First-principles data

We ran r2SCAN on La2AcPuO8 (P2/m) and found that its calculated direct band gap is 1.09 eV and its calculated band gap with SOC is 0.97 eV.
When C$_{16}$H$_{16}$N$_{6}$O$_{8}$ (C2) is calculated with r²SCAN+rVV10 shifted to the HSE06 gap, the static index of refraction (electronic only) is 1.76, the electronic dielectric constant is 3.11, the real part of the complex refractive index at 589 nm is 1.81, the double refraction at long wavelengths is 0.331, the birefringence Δn at 589 nm is 0.383 and the Abbe's number is 21.